Relaxed structures from a DFT study of Ba on In's site in InAlP2 (P-4m2)

They can include metastable forms and reference structures, such as a clean host or a free molecule. Learned potentials proposed many of the starting structures, and made any amorphous part.

A periodic cell (Al12BaIn11P24, charge +1), relaxed in HSE06 with forces of up to 0.14 eV/Å left:
48
Lattice="-4.0164 -8.0328 -5.6938 4.0164 -8.0328 5.6938 -8.0328 4.0164 5.6938" pbc="T T T"
Al -2.054 -5.951 -2.825
Al -6.021 -5.91 -2.831
Al -1.991 -10.194 -2.576
P -2.005 -8.034 -1.59
P -1.88 -12.223 -1.457
P -6.085 -7.873 -1.471
P -6.032 -3.931 -1.522
P -2.01 -3.94 -1.519
In -8.079 -3.908 -0.069
In -3.991 -7.979 -0.037
In -8.123 -7.906 0.019
In -4.03 -3.957 0.004
In -3.878 -12.07 0.081
In -0.09 -4.241 0.055
P 0.052 -10.126 1.5
P -3.935 -9.977 1.469
P 0.062 -6.228 1.516
P -4.036 -5.981 1.517
P -8.122 -1.924 1.518
P -4.178 -1.902 1.503
P -8.192 -5.92 1.563
P -0.012 -14.083 1.652
P -0.369 -2.818 2.363
Al -5.934 -9.971 2.744
Al -1.976 -6.107 2.732
Al -1.952 -10.014 2.805
Al -6.075 -5.992 2.784
Al -6.152 -1.864 2.826
Al -2.368 -1.761 2.942
P -1.605 -3.966 3.84
P -5.947 -11.94 3.943
P -6.008 -3.948 4.023
P 2.157 -8.066 4.121
P -6.002 -7.991 4.072
P -1.969 -8.019 4.107
P -6.126 0.141 4.187
In -3.994 -7.993 5.609
In 0.106 -7.985 5.559
In -7.991 -4.16 5.623
In -7.897 -8.183 5.74
In -4.146 -3.919 5.705
Ba -7.722 3.326 6.099
P -3.956 -5.977 7.137
P 0.041 -6.074 7.215
P -3.966 -1.919 7.177
Al -5.991 -5.965 8.491
Al -1.963 -5.919 8.465
Al -5.952 -2.112 8.533

A periodic cell (Al12BaIn11P24, charge -1), relaxed in HSE06 with forces of up to 0.10 eV/Å left:
48
Lattice="-4.0164 -8.0328 -5.6938 4.0164 -8.0328 5.6938 -8.0328 4.0164 5.6938" pbc="T T T"
Ba -4.064 -7.998 -5.388
Al -6.04 -5.94 -2.764
Al -1.938 -5.934 -2.729
P -6.001 -8.025 -1.564
P -1.966 -8.029 -1.571
P -1.95 -12.142 -1.507
P -6.056 -3.952 -1.468
P -1.945 -3.928 -1.474
In -8.005 -8.029 -0.012
In -3.975 -8.015 -0.041
In -8.083 -3.977 0.007
In -3.994 -3.998 -0.001
P -3.981 -10.024 1.482
P -0.018 -10.048 1.477
P -8.031 -6.019 1.541
P -4.01 -6.022 1.529
P -0.025 -6.014 1.48
P -3.982 -1.991 1.546
P -8.034 -1.98 1.572
P 0.043 -13.631 1.93
P 0.043 -2.381 1.901
Al -5.978 -10.064 2.781
Al -1.999 -10.046 2.819
Al -6.017 -6.03 2.831
Al -2.001 -6.025 2.829
Al -5.999 -2 2.838
Al -9.97 -6.104 2.944
Al -2.018 -2.083 2.931
P 1.896 -8.044 3.933
P -5.915 -12.058 3.986
P -6.009 -8.059 4.107
P -2.022 -8.04 4.117
P -6.018 -4.019 4.128
P -5.989 0.017 4.124
P -2.05 -4.077 4.214
In 0.03 -8.054 5.604
In -7.99 -8.059 5.691
In -4.013 -8.037 5.671
In -4.049 -4.054 5.731
In -8.017 -4.014 5.695
In 0.024 -4.036 5.679
In -7.972 0.036 5.703
P -4.011 -6.063 7.246
P 0.067 -6.069 7.191
P -4.011 -2.005 7.216
Al -6.062 -6.035 8.48
Al -1.943 -6.024 8.48
Al -6.061 -2.022 8.468

A periodic cell (Al12BaIn11P24, net moment 1 μB), relaxed in HSE06:
48
Lattice="-4.0164 -8.0328 -5.6938 4.0164 -8.0328 5.6938 -8.0328 4.0164 5.6938" pbc="T T T"
Ba -4.032 -8.002 -5.053
Al -6.095 -5.918 -2.76
P -5.98 -8.029 -1.604
P -2.009 -8.038 -1.624
P -1.976 -12.142 -1.52
P -6.054 -3.937 -1.473
P -1.981 -3.92 -1.497
In -3.996 -12.065 0.006
In -3.986 -8.031 -0.033
In -8.116 -3.983 -0.027
In -4.004 -3.999 0.014
P -4 -10.031 1.506
P -0.003 -10.015 1.505
P -0.002 -6.054 1.496
P -8.02 -6.023 1.509
P -4 -6.028 1.517
P -8.036 -1.988 1.546
P -3.991 -1.981 1.53
P 0.017 -13.463 1.929
P 0.025 -2.56 1.895
Al -6.003 -10.085 2.811
Al -2.006 -10.029 2.819
Al -6.009 -6.027 2.81
Al -1.996 -6.038 2.823
Al -6.004 -2.009 2.818
Al -9.949 -6.13 2.911
Al -2.059 -2.108 2.928
Al -9.957 -1.901 2.942
P -6.06 -12.051 4.085
P -5.983 -8.047 4.089
P -2.001 -8.035 4.125
P 2.06 -8.028 4.072
P -6.017 -4.022 4.109
P -5.976 0.009 4.092
P -2.037 -4.09 4.209
In -7.978 -7.969 5.612
In 0.063 -8.035 5.596
In -8.03 -4.02 5.648
In -7.969 -0.059 5.618
In -4 -8.024 5.673
In -4.052 -4.048 5.72
In -3.986 -0.006 5.657
P 0.03 -6.058 7.209
P -4.014 -6.049 7.242
P -4.002 -2.002 7.202
Al -6.029 -5.974 8.514
Al -1.979 -5.988 8.51
Al -6.022 -2.06 8.491

A periodic cell (Al12BaIn11P24, charge +3), relaxed in HSE06:
48
Lattice="-4.0164 -8.0328 -5.6938 4.0164 -8.0328 5.6938 -8.0328 4.0164 5.6938" pbc="T T T"
P -4.022 -6.79 -4.033
Al -2.077 -9.851 -2.771
Al -5.997 -6.169 -2.767
Al -2.017 -6.17 -2.807
P -2.122 -12.016 -1.645
P -5.999 -4.071 -1.58
P -2.154 -4.052 -1.623
P -1.946 -7.996 -1.365
P -6.136 -8.023 -1.338
In -4.025 -7.957 0.03
In 0.052 -8.046 0.095
In -4.051 -4.016 0.087
In -8.068 -8.025 0.235
In -7.836 -4.037 0.239
P -0.086 -10.205 1.477
P -3.917 -10.018 1.461
P -0.114 -5.902 1.496
P -4.077 -6.009 1.62
P -4.017 -2.009 1.616
P -8.059 -6.017 1.732
P -8.001 -1.982 1.662
P -0.042 -1.177 1.662
Al 1.873 -5.928 2.723
Al -5.822 -9.952 2.785
Al -2.025 -10.062 2.872
Al -2.073 -5.967 2.883
Al -2.015 -1.846 2.929
Al -6.029 -6.009 2.976
Al -5.996 -2.01 2.956
P 1.347 -8.071 3.691
P -5.28 -12.06 3.87
P -2.077 -8.018 4.132
P -1.993 -3.938 4.124
P -5.982 -8.078 4.225
P -5.952 0.043 4.237
P -5.988 -4.005 4.263
In -8.125 -8.101 5.517
In -8.118 -0.058 5.468
In -0.114 -8.103 5.744
In -3.945 -3.992 5.735
In -0.024 -4.019 5.68
In -3.991 -8.041 5.791
P 0.142 -6.062 7.158
P -3.938 -5.991 7.336
P -3.972 -2.072 7.407
Al -6.122 -6.162 8.376
Al -1.79 -6.127 8.466
Ba -3.988 -4.047 10.149

A periodic cell (Al12BaIn11P24, charge +3), relaxed in HSE06:
48
Lattice="-4.0164 -8.0328 -5.6938 4.0164 -8.0328 5.6938 -8.0328 4.0164 5.6938" pbc="T T T"
P -4.021 -6.793 -3.992
Al -2.073 -9.844 -2.77
Al -2.005 -6.169 -2.806
Al -5.997 -6.16 -2.744
P -2.131 -12.011 -1.649
P -5.956 -4.068 -1.558
P -2.135 -4.05 -1.626
P -1.943 -7.992 -1.363
P -6.133 -8.02 -1.322
In -4.016 -7.959 0.037
In 0.054 -8.049 0.088
In -4.022 -4.018 0.085
In -8.07 -8.015 0.24
In -7.826 -4.038 0.191
P -0.092 -10.199 1.475
P -3.929 -10.019 1.475
P -0.123 -5.909 1.495
P -4.073 -6.008 1.623
P -7.997 -2.001 1.65
P -4.003 -2.015 1.623
P -8.064 -5.998 1.721
P -0.047 -1.162 1.703
Al 1.869 -5.911 2.706
Al -5.851 -9.947 2.777
Al -2.029 -10.076 2.881
Al -2.079 -5.972 2.89
Al -5.993 -2.018 2.945
Al -6.034 -6.004 2.964
Al -2.016 -1.845 2.951
P 1.296 -8.073 3.646
P -5.291 -12.053 3.824
P -2.059 -8.028 4.135
P -1.989 -3.944 4.129
P -5.974 -8.07 4.22
P -5.938 0.037 4.223
P -5.988 -4.006 4.257
In -8.1 -0.107 5.435
In -8.124 -8.061 5.49
In -3.947 -3.992 5.729
In -0.025 -4.019 5.693
In -3.986 -8.052 5.793
In -0.106 -8.105 5.761
P 0.142 -6.063 7.171
P -3.944 -5.993 7.324
P -3.991 -2.072 7.399
Al -6.115 -6.177 8.354
Al -1.808 -6.124 8.458
Ba -4.026 -4.043 10.244

A periodic cell (Al12BaIn11P24, charge +2, net moment 1 μB), relaxed in DD-RSH-CAM:
48
Lattice="-4.0164 -8.0328 -5.6938 4.0164 -8.0328 5.6938 -8.0328 4.0164 5.6938" pbc="T T T"
P -4.047 -6.127 -4.065
Al -2.096 -5.966 -2.811
Al -6.025 -5.93 -2.832
Al -2.01 -10.197 -2.555
P -2.011 -8.042 -1.582
P -1.881 -12.228 -1.451
P -6.091 -7.872 -1.469
P -2.036 -3.953 -1.524
P -6.035 -3.934 -1.541
In -4.001 -7.976 -0.028
In -8.12 -7.915 0.019
In -4.036 -3.957 0.027
In -3.901 -12.062 0.054
In -0.124 -4.255 0.065
In -7.968 -3.914 0.068
P 0.038 -10.131 1.525
P -3.943 -9.99 1.487
P 0.06 -6.239 1.534
P -4.044 -5.986 1.537
P -4.197 -1.892 1.511
P -8.2 -5.954 1.599
P -8.143 -1.896 1.559
P -0.358 -2.785 2.327
Al -5.964 -9.898 2.715
Al -1.978 -6.094 2.733
Al -1.96 -9.994 2.82
Al -6.071 -5.997 2.803
Al -6.157 -1.872 2.845
Al -2.368 -1.737 2.919
P -5.673 -11.969 3.81
P -1.6 -3.928 3.795
P -6.015 -3.954 4.028
P 2.217 -8.071 4.147
P -6.022 -7.988 4.099
P -1.953 -8.002 4.112
P -6.144 0.124 4.209
In -3.985 -8.002 5.601
In 0.131 -7.99 5.563
In -7.999 -4.168 5.634
In -4.145 -3.926 5.699
In -7.917 -8.196 5.778
Ba -7.559 3.283 6.029
P -3.994 -5.986 7.141
P 0.032 -6.057 7.218
P -3.988 -1.93 7.189
Al -2.001 -6.035 8.415
Al -6.011 -5.969 8.516
Al -5.966 -2.119 8.552

A periodic cell (Al12BaIn11P24, charge +1), relaxed in DD-RSH-CAM:
48
Lattice="-4.0164 -8.0328 -5.6938 4.0164 -8.0328 5.6938 -8.0328 4.0164 5.6938" pbc="T T T"
Al -2.057 -5.95 -2.827
Al -6.021 -5.91 -2.832
Al -1.994 -10.195 -2.578
P -2.004 -8.034 -1.6
P -1.882 -12.225 -1.462
P -6.085 -7.87 -1.476
P -6.032 -3.931 -1.527
P -2.009 -3.938 -1.527
In -8.082 -3.908 -0.07
In -3.989 -7.978 -0.038
In -8.123 -7.905 0.02
In -4.028 -3.956 0.005
In -3.883 -12.071 0.082
In -0.09 -4.238 0.056
P 0.053 -10.129 1.505
P -3.936 -9.976 1.476
P 0.064 -6.229 1.523
P -4.036 -5.981 1.524
P -8.125 -1.923 1.523
P -4.183 -1.9 1.507
P -0.014 -14.099 1.65
P -8.194 -5.917 1.569
P -0.373 -2.814 2.366
Al -5.935 -9.974 2.747
Al -1.976 -6.107 2.733
Al -1.951 -10.014 2.805
Al -6.077 -5.991 2.784
Al -6.155 -1.862 2.828
Al -2.371 -1.757 2.94
P -1.609 -3.964 3.834
P -5.965 -11.94 3.948
P -6.005 -3.946 4.016
P 2.177 -8.067 4.126
P -6.003 -7.991 4.065
P -1.966 -8.02 4.103
P -6.126 0.145 4.181
In -3.994 -7.992 5.609
In 0.113 -7.985 5.556
In -7.99 -4.161 5.621
In -7.896 -8.189 5.74
In -4.133 -3.919 5.696
Ba -7.722 3.32 6.105
P -3.955 -5.975 7.142
P 0.039 -6.078 7.221
P -3.965 -1.92 7.182
Al -5.989 -5.961 8.493
Al -1.964 -5.916 8.468
Al -5.949 -2.116 8.535

A periodic cell (Al12BaIn11P24, charge -1), relaxed in DD-RSH-CAM with forces of up to 0.13 eV/Å left:
48
Lattice="-4.0164 -8.0328 -5.6938 4.0164 -8.0328 5.6938 -8.0328 4.0164 5.6938" pbc="T T T"
Ba -4.064 -7.997 -5.37
Al -6.042 -5.94 -2.765
Al -1.937 -5.935 -2.729
P -6 -8.025 -1.572
P -1.966 -8.03 -1.578
P -1.95 -12.143 -1.514
P -6.06 -3.952 -1.474
P -1.946 -3.927 -1.48
In -8.004 -8.029 -0.012
In -3.975 -8.015 -0.042
In -8.089 -3.976 0.006
In -3.996 -3.999 -0.002
P -3.983 -10.024 1.488
P -0.018 -10.049 1.482
P -8.03 -6.018 1.545
P -4.01 -6.022 1.534
P -0.025 -6.013 1.484
P -3.982 -1.99 1.55
P -8.034 -1.981 1.577
P 0.043 -13.627 1.938
P 0.043 -2.382 1.907
Al -5.98 -10.065 2.782
Al -1.999 -10.047 2.818
Al -6.016 -6.029 2.83
Al -2 -6.024 2.828
Al -5.998 -2.001 2.837
Al -9.968 -6.104 2.944
Al -2.02 -2.082 2.931
P 1.913 -8.044 3.935
P -5.931 -12.058 3.987
P -6.007 -8.059 4.1
P -2.019 -8.039 4.109
P -6.018 -4.018 4.121
P -5.987 0.017 4.116
P -2.051 -4.077 4.208
In 0.035 -8.054 5.602
In -7.988 -8.061 5.688
In -4.011 -8.037 5.67
In -4.05 -4.055 5.732
In -8.018 -4.014 5.694
In 0.024 -4.036 5.678
In -7.971 0.039 5.7
P 0.066 -6.068 7.196
P -4.011 -2.004 7.221
P -4.012 -6.064 7.253
Al -6.061 -6.035 8.481
Al -1.944 -6.023 8.48
Al -6.06 -2.023 8.468

A periodic cell (Al12BaIn11P24, net moment 1 μB), relaxed in DD-RSH-CAM with forces of up to 0.14 eV/Å left:
48
Lattice="-4.0164 -8.0328 -5.6938 4.0164 -8.0328 5.6938 -8.0328 4.0164 5.6938" pbc="T T T"
Ba -4.03 -8.002 -5.045
Al -6.096 -5.92 -2.762
P -5.978 -8.028 -1.611
P -2.01 -8.038 -1.632
P -1.977 -12.143 -1.528
P -6.056 -3.938 -1.48
P -1.982 -3.918 -1.504
In -3.996 -12.065 0.007
In -3.984 -8.031 -0.033
In -8.121 -3.982 -0.03
In -4.005 -4 0.013
P -4.002 -10.03 1.513
P -0.002 -10.017 1.51
P -0.001 -6.051 1.501
P -8.02 -6.022 1.513
P -4 -6.029 1.524
P -3.992 -1.98 1.534
P -8.036 -1.989 1.551
P 0.016 -13.463 1.933
P 0.024 -2.56 1.899
Al -6.005 -10.089 2.814
Al -2.005 -10.029 2.818
Al -6.009 -6.027 2.81
Al -1.995 -6.038 2.823
Al -6.004 -2.009 2.817
Al -9.948 -6.129 2.91
Al -2.06 -2.106 2.927
Al -9.957 -1.902 2.941
P -6.079 -12.051 4.09
P -5.98 -8.049 4.081
P -2.001 -8.036 4.12
P 2.08 -8.028 4.078
P -6.018 -4.021 4.104
P -5.973 0.011 4.084
P -2.037 -4.089 4.203
In -7.978 -7.971 5.608
In 0.068 -8.035 5.593
In -8.031 -4.02 5.648
In -7.968 -0.057 5.614
In -4 -8.023 5.674
In -4.053 -4.048 5.721
In -3.983 -0.007 5.657
P 0.028 -6.061 7.213
P -4.015 -6.049 7.249
P -4.003 -2.002 7.209
Al -6.029 -5.97 8.517
Al -1.98 -5.985 8.513
Al -6.021 -2.064 8.493

A periodic cell (Al12BaIn11P24, charge +3), relaxed in DD-RSH-CAM:
48
Lattice="-4.0164 -8.0328 -5.6938 4.0164 -8.0328 5.6938 -8.0328 4.0164 5.6938" pbc="T T T"
P -4.02 -6.792 -4.037
Al -2.076 -9.853 -2.772
Al -5.996 -6.172 -2.77
Al -2.015 -6.169 -2.808
P -2.12 -12.016 -1.651
P -5.998 -4.073 -1.59
P -2.154 -4.052 -1.628
P -1.947 -7.996 -1.372
P -6.137 -8.025 -1.344
In -4.026 -7.955 0.03
In 0.052 -8.045 0.097
In -4.053 -4.016 0.087
In -8.069 -8.025 0.237
In -7.834 -4.038 0.241
P -0.087 -10.211 1.48
P -3.916 -10.018 1.465
P -0.116 -5.894 1.497
P -4.08 -6.01 1.629
P -4.02 -2.009 1.623
P -8.058 -6.019 1.74
P -8 -1.981 1.668
P -0.044 -1.179 1.661
Al 1.872 -5.926 2.719
Al -5.82 -9.951 2.789
Al -2.024 -10.062 2.872
Al -2.073 -5.967 2.882
Al -2.017 -1.847 2.927
Al -6.031 -6.011 2.982
Al -5.999 -2.008 2.961
P 1.341 -8.071 3.675
P -5.276 -12.059 3.865
P -2.077 -8.018 4.124
P -1.993 -3.937 4.116
P -5.984 -8.079 4.226
P -5.954 0.046 4.235
P -5.987 -4.004 4.26
In -8.128 -8.127 5.529
In -8.12 -0.026 5.482
In -0.111 -8.104 5.742
In -3.943 -3.991 5.736
In -0.024 -4.019 5.679
In -3.989 -8.04 5.791
P 0.144 -6.062 7.162
P -3.935 -5.991 7.344
P -3.97 -2.072 7.415
Al -6.122 -6.164 8.373
Al -1.787 -6.126 8.469
Ba -3.99 -4.046 10.139
